DFT results

1. monoclinic Au₄Ti [#12], In dopant on an Au site, 1 out of 24: r2SCAN (remark: doubtful: the average over energy may be far from the value at the Fermi level itself, and can even change the other way) density of states within about 0.4 eV of the Fermi energy 0.718 states/eV per atom